compound & symmetry & theory & remark & result \\
\hline
Ca2MgSbAs & Cmc21 & r2SCAN+rVV10 and r2SCAN & signs depend on the cell's orientation & piezoelectric stress coefficient (e15) 0.09 C/m²; piezoelectric stress coefficient (e24) -0.27 C/m²; piezoelectric stress coefficient (e31) 0.23 C/m²; piezoelectric stress coefficient (e32) -0.39 C/m²; piezoelectric stress coefficient (e33) 0.10 C/m² \\
ScNbNi2Sn2 & R3m & r²SCAN & signs depend on the cell's orientation & piezoelectric stress coefficient (e15) -0.19 C/m²; piezoelectric stress coefficient (e22) -0.33 C/m²; piezoelectric stress coefficient (e31) -0.14 C/m²; piezoelectric stress coefficient (e33) 0.02 C/m² \\
AgMgP2O7 & C2 & r2SCAN and HSE06 & signs depend on the cell's orientation & piezoelectric stress coefficient (e14) -0.62 C/m²; piezoelectric stress coefficient (e16) -0.04 C/m²; piezoelectric stress coefficient (e21) -0.09 C/m²; piezoelectric stress coefficient (e22) -0.01 C/m²; piezoelectric stress coefficient (e23) 0.15 C/m²; piezoelectric stress coefficient (e25) 0.12 C/m² \\
FeW3(PO4)6 & P1 & r2SCAN+U and HSE06 & signs depend on the cell's orientation & piezoelectric stress coefficient (e21) 0.05 C/m²; piezoelectric stress coefficient (e22) -0.11 C/m²; piezoelectric stress coefficient (e23) -0.12 C/m²; piezoelectric stress coefficient (e24) -0.13 C/m²; piezoelectric stress coefficient (e25) -0.11 C/m²; piezoelectric stress coefficient (e26) 0.09 C/m² \\
SrCaZnP2 & Cmc2_1 & r²SCAN & signs depend on the cell's orientation & piezoelectric stress coefficient (e15) 0.12 C/m²; piezoelectric stress coefficient (e24) -0.64 C/m²; piezoelectric stress coefficient (e31) 0.07 C/m²; piezoelectric stress coefficient (e32) -0.83 C/m²; piezoelectric stress coefficient (e33) 0.19 C/m² \\
Cu2MnTiS4 & I-42m & r2SCAN and HSE06 & signs depend on the cell's orientation & piezoelectric stress coefficient (e14) -0.02 C/m²; piezoelectric stress coefficient (e36) -0.22 C/m² \\
MgGeAs2 & I-42d & r²SCAN & signs depend on the cell's orientation & piezoelectric stress coefficient (e14) 0.06 C/m²; piezoelectric stress coefficient (e36) 0.06 C/m² \\
Cu3Fe4V6O24 & P1 & r2SCAN+U and HSE06 & signs depend on the cell's orientation & piezoelectric stress coefficient (e31) -0.22 C/m²; piezoelectric stress coefficient (e32) 0.06 C/m²; piezoelectric stress coefficient (e33) 0.10 C/m²; piezoelectric stress coefficient (e34) 0.16 C/m²; piezoelectric stress coefficient (e35) -0.06 C/m²; piezoelectric stress coefficient (e36) -0.09 C/m² \\
KPrP4O12 & P2_1 & r²SCAN & signs depend on the cell's orientation & piezoelectric stress coefficient (e34) -0.08 C/m²; piezoelectric stress coefficient (e36) -0.04 C/m² \\
CaAl2Si6O16 & P1 & r²SCAN & signs depend on the cell's orientation & piezoelectric stress coefficient (e11) -0.14 C/m²; piezoelectric stress coefficient (e12) -0.19 C/m²; piezoelectric stress coefficient (e13) -0.01 C/m²; piezoelectric stress coefficient (e14) -0.01 C/m²; piezoelectric stress coefficient (e15) -0.01 C/m²; piezoelectric stress coefficient (e16) -0.18 C/m² \\
Al2SbP & I-42d & r2SCAN+rVV10 and r2SCAN & signs depend on the cell's orientation & piezoelectric stress coefficient (e14) 0.04 C/m²; piezoelectric stress coefficient (e36) 0.05 C/m² \\
BiMg2InO6 & R3 & r²SCAN & signs depend on the cell's orientation & piezoelectric stress coefficient (e11) -0.16 C/m²; piezoelectric stress coefficient (e14) 0.02 C/m²; piezoelectric stress coefficient (e15) -0.08 C/m²; piezoelectric stress coefficient (e22) -0.13 C/m²; piezoelectric stress coefficient (e31) 0.39 C/m²; piezoelectric stress coefficient (e33) 0.78 C/m² \\
Zn3ScGaO6 & R3m & r²SCAN & signs depend on the cell's orientation & piezoelectric stress coefficient (e15) -0.12 C/m²; piezoelectric stress coefficient (e22) 0.08 C/m²; piezoelectric stress coefficient (e31) -0.11 C/m²; piezoelectric stress coefficient (e33) 0.36 C/m² \\
MnP4 & Cc & r²SCAN & signs depend on the cell's orientation & piezoelectric stress coefficient (e11) -0.07 C/m²; piezoelectric stress coefficient (e12) 0.01 C/m²; piezoelectric stress coefficient (e13) -0.03 C/m²; piezoelectric stress coefficient (e15) 0.00 C/m²; piezoelectric stress coefficient (e24) 0.02 C/m²; piezoelectric stress coefficient (e26) 0.03 C/m² \\
Nb4Co5As5 & I-4 & r²SCAN & signs depend on the cell's orientation & piezoelectric stress coefficient (e14) 0.20 C/m²; piezoelectric stress coefficient (e15) -0.14 C/m²; piezoelectric stress coefficient (e31) -0.12 C/m²; piezoelectric stress coefficient (e36) 0.18 C/m² \\
SrLa3MgAlO8 & Amm2 & r²SCAN & signs depend on the cell's orientation & piezoelectric stress coefficient (e15) 0.14 C/m²; piezoelectric stress coefficient (e24) 0.46 C/m²; piezoelectric stress coefficient (e31) 0.05 C/m²; piezoelectric stress coefficient (e32) 0.52 C/m²; piezoelectric stress coefficient (e33) -0.13 C/m² \\
α-BeSO4 & - & r²SCAN & signs depend on the cell's orientation & piezoelectric stress coefficient (e14) 0.03 C/m²; piezoelectric stress coefficient (e15) 0.00 C/m²; piezoelectric stress coefficient (e31) -0.09 C/m²; piezoelectric stress coefficient (e36) 0.21 C/m² \\
CrSO4·3H2O & Cc & r2SCAN+U and HSE06 & signs depend on the cell's orientation & piezoelectric stress coefficient (e31) -0.01 C/m²; piezoelectric stress coefficient (e32) 0.00 C/m²; piezoelectric stress coefficient (e33) -0.59 C/m²; piezoelectric stress coefficient (e35) -0.09 C/m² \\
La2ZnTi3O10 & I-4m2 & r²SCAN & signs depend on the cell's orientation & piezoelectric stress coefficient (e15) 0.01 C/m²; piezoelectric stress coefficient (e31) -0.04 C/m² \\
CuSi2P3 & Cc & r²SCAN & signs depend on the cell's orientation & piezoelectric stress coefficient (e31) 0.07 C/m²; piezoelectric stress coefficient (e32) 0.06 C/m²; piezoelectric stress coefficient (e33) -0.32 C/m²; piezoelectric stress coefficient (e35) 0.03 C/m² \\
TeSO4 & Cc & r²SCAN & signs depend on the cell's orientation & piezoelectric stress coefficient (e11) -2.30 C/m²; piezoelectric stress coefficient (e12) -0.50 C/m²; piezoelectric stress coefficient (e13) -1.52 C/m²; piezoelectric stress coefficient (e15) -1.65 C/m²; piezoelectric stress coefficient (e24) -0.13 C/m²; piezoelectric stress coefficient (e26) -0.34 C/m² \\
SrAl2O(BO3)2 & R32 & r²SCAN & signs depend on the cell's orientation & piezoelectric stress coefficient (e11) 0.39 C/m²; piezoelectric stress coefficient (e14) -0.05 C/m² \\
RbOH·H2O & Cmc2_1 & r²SCAN & signs depend on the cell's orientation & piezoelectric stress coefficient (e15) -0.04 C/m²; piezoelectric stress coefficient (e24) -0.04 C/m²; piezoelectric stress coefficient (e31) 0.20 C/m²; piezoelectric stress coefficient (e32) 0.08 C/m²; piezoelectric stress coefficient (e33) -0.18 C/m² \\
Al3O3(PO4) & R3m & r²SCAN & signs depend on the cell's orientation & piezoelectric stress coefficient (e15) 0.52 C/m²; piezoelectric stress coefficient (e22) 0.55 C/m²; piezoelectric stress coefficient (e31) 0.42 C/m²; piezoelectric stress coefficient (e33) 0.37 C/m² \\